Calculated properties

With r2SCAN, we obtain for BiAlCa2O6(010) surface [No. 14] (5.6 Å thick) an E_vac − E_VBM of 5.3 eV.
With HSE06, we obtain for the (11-20) surface of CdZn3Se2Te2 [R3m] (10.5 Å film) a theoretical VBM–CBM gap of 2.3 eV.
With r2SCAN, we obtain for Sc5In2AlN8 [P2/m] a unit-cell parameter a of 5.519 angstrom, a b-axis lattice constant of 3.190 angstrom and a unit-cell parameter c of 10.46 angstrom.
Calculations on Cu2ZnIn2S5 [Cm] with r²SCAN+D4 (remark: doubtful: it includes the strain energy of another functional's geometry) yield a ΔE_f of -0.8 eV atom⁻¹.